Simulation summary

r²SCAN run on Zr-Ni-Au compound Zr8Ni3Au (C222, no. 21) finished: states at the Fermi level per eV per atom of its element (Zr 4d) = 1.02, states at the Fermi level per eV per atom of its element (Ni 3d) = 0.35, states at the Fermi level per eV per atom of its element (Au 5d) = 0.085
r2SCAN+rVV10 run on Cs3Ag2CaCl9 (cesium silver calcium chloride) (P-3m1, no. 164) finished: states at the Fermi level per eV per atom of its element (Ag 4d) = 0.82, states at the Fermi level per eV per atom of its element (Ca 3d) = 0.072, states at the Fermi level per eV per atom of its element (Cl 3p) = 0.32
r²SCAN run on CrB-type ZrPt finished: states at the Fermi level per eV per atom of its element (Zr 4d) = 0.47, states at the Fermi level per eV per atom of its element (Pt 5d) = 0.095
r²SCAN run on Ca4Au5Ge2 (calcium gold germanide) (P2/m, no. 10) finished: states at the Fermi level per eV per atom of its element (Ca 3d) = 0.30, states at the Fermi level per eV per atom of its element (Au 5d) = 0.071, states at the Fermi level per eV per atom of its element (Ge 4s) = 0.035, states at the Fermi level per eV per atom of its element (Ge 4p) = 0.50
r²SCAN run on MgZr3P4 (magnesium zirconium phosphide) (P2/c, no. 13) finished: states at the Fermi level per eV per atom of its element (Zr 4d) = 0.72, states at the Fermi level per eV per atom of its element (P 3p) = 0.12
r²SCAN run on Cu-Zn-Ga compound Cu4Zn5Ga (C2/m, no. 12) finished: states at the Fermi level per eV per atom of its element (Cu 3d) = 0.078, states at the Fermi level per eV per atom of its element (Zn 3d) = 0.006, states at the Fermi level per eV per atom of its element (Ga 4s) = 0.078, states at the Fermi level per eV per atom of its element (Ga 4p) = 0.48
r²SCAN run on Mn-Ni-Rh compound MnNi2Rh (P4/mmm, no. 123) finished: states at the Fermi level per eV per atom of its element (Mn 3d) = 0.66, states at the Fermi level per eV per atom of its element (Ni 3d) = 0.83, states at the Fermi level per eV per atom of its element (Rh 4d) = 1.20
r²SCAN run on La2NiIr3As4 (lanthanum nickel iridium arsenide) (P-4m2, no. 115) finished: states at the Fermi level per eV per atom of its element (La 5d) = 0.40, states at the Fermi level per eV per atom of its element (La 4f) = 0.095, states at the Fermi level per eV per atom of its element (Ni 3d) = 1.00, states at the Fermi level per eV per atom of its element (Ir 5d) = 0.47, states at the Fermi level per eV per atom of its element (As 4s) = 0.042, states at the Fermi level per eV per atom of its element (As 4p) = 0.25